Computed values

Crystal & Symmetry & System & measured & Method & Remark & Result \\
\hline
Ag$_3$NO$_3$Se & R3c & I incorporated on the Se sublattice (I$_{\mathrm{Se}}$), 1 in every 4 substituted & - & r2SCAN meta-GGA & - & length of lattice vector c 12.05 Å; average of the 4 shortest interatomic distances from the doping site 1.926 Å; ΔV/V (per-atom volumes) 2.436 % \\
Pt$_5$Ta$_3$ & Cmmm & - & - & DFT (PBEsol) & - & volume 15.7 Å^3/atom \\
TlCoB2O6 & R-3 & Rh substituting for Co, 1 in 4 & - & r2SCAN+rVV10 & - & energy of substitution 0.95 eV \\
NaAlSe2 & I-42d & - & - & HSE06 hybrid DFT & - & calculated band gap 3.72 eV \\
Ti$_2$PBi(11$\bar{2}$0) surface & P6$_3$/mmc & film thickness 5.4 Å & - & r2SCAN+SOC & doubtful: it includes the strain energy of another functional's geometry & surface energy γ 1.39 J m-2 \\
15R-ZnS & R3m & - & ZnS (zincblende, F-43m): band gap 3.66 eV (300 K, direct) & r2SCAN0 & - & calculated largest energy gap near the Fermi level 4.496 eV; calculated HOMO-LUMO gap 4.496 eV \\
Al$_6$CuAg & Fm$\bar{3}$m & - & - & LDA+U & doubtful & density of states N(E) averaged over approximately E$_F$ ± 0.4 eV 0.394 states/eV per atom \\
Y$_8$BTe$_4$Se$_3$ & R$\bar{3}$m & I incorporated on the Te sublattice (I$_{\mathrm{Te}}$) (site 1 of 2), 1 in every 8 substituted & - & r2SCAN meta-GGA & - & a 8.315 Å; length of lattice vector c 21.13 Å; average of the 6 shortest interatomic distances from the doping site 3.441 Å; ΔV/V (per-atom volumes) 0.707 % \\
CrB-type YGe & Cmcm & - & - & DFT (PBEsol) & - & volume 22.0 Å^3/atom \\
InNbHf(110) surface & I4mm & film thickness 22.6 Å & - & OFR2 & doubtful: it includes the strain energy of another functional's geometry & surface energy γ 1.80 J m-2 \\
PtIr$_5$W$_2$ & Amm2 & - & - & DFT-LDA & - & density of states N(E) averaged over approximately E$_F$ ± 0.4 eV 0.676 states/eV per atom \\
UCa$_3$O$_6$ & R$\bar{3}$ & - & - & r2SCAN meta-GGA & - & calculated largest energy gap near the Fermi level 2.524 eV; calculated HOMO-LUMO gap 2.524 eV \\
Pt$_6$Y$_2$Si & C2/m & - & - & PET-MAD-S 1.6 (machine-learned potential) & - & compression modulus 157 GPa \\
W$_2$Mo$_3$Al$_2$ & R$\bar{3}$m & - & - & r2SCAN meta-GGA & - & crystallographic density D$_x$ 10.85 g/cc; average nearest-neighbor distance 2.634 Å; a 4.446 Å; length of lattice vector c 19.02 Å; average nearest-neighbor distance around W (CN = 8) 2.729 Å; average nearest-neighbor distance around Mo (CN = 8) 2.701 Å \\
NbHf$_3$N$_4$ & C2/c & - & - & r2SCAN meta-GGA & - & a 6.418 Å; unit cell dimension b 12.59 Å; length of lattice vector c 5.498 Å; crystallographic density D$_x$ 12.53 g/cc; average nearest-neighbor distance 2.223 Å; lattice angle β of the conventional cell 125.3 deg \\
Ca1 H4 Pt1 & Immm & (100)-oriented surface, 3.9 Å film & - & DFT (PBEsol) & - & electron affinity χ 3.43 eV \\
FeMgPO$_5$ & P1 & - & - & optB88-vdW & - & maximum spin magnetic moment on a single atom 3.643 Bohr magnetons \\
CaCu4Zn2 & I4/mmm & - & - & PET-OMAD-S (machine-learned potential) & - & G$_{Hill}$ 36.64 GPa; Young's modulus (Voigt–Reuss–Hill average) 97.14 GPa; elastic constant C$_{11}$ 143.8 GPa; elastic constant C$_{12}$ 81.51 GPa; elastic constant C$_{13}$ 51.38 GPa; elastic constant C$_{33}$ 178.7 GPa \\
SrCuNiP2 & I-4m2 & - & - & DFT-LDA & - & density of states N(E) averaged over approximately E$_F$ ± 0.2 eV 0.305 states/eV per atom \\
CaScHf2N4 & Imma & - & - & MS0 & - & density of states N(E) averaged over approximately E$_F$ ± 0.4 eV 0.157 states/eV per atom \\
Al$_6$Cu$_2$AgNi(010) surface & Cm & film thickness 6.2 Å & - & DFT-LDA & doubtful: it includes the strain energy of another functional's geometry & surface energy γ 1.48 J m-2 \\
In$_2$ZnSe$_2$S$_2$ & Cmm2 & - & - & HSE06 hybrid DFT & - & volume 25.9 Å^3/atom \\
FeMnTa$_2$(110) surface & P4/mmm & film thickness 4.3 Å & - & r2SCAN meta-GGA & - & WF 4.54 eV \\
Al12Si & Im-3 & (001) surface, 11.4 Å film & - & DFT-LDA & - & density of states N(E) averaged over approximately E$_F$ ± 0.2 eV 0.400 states/eV per atom \\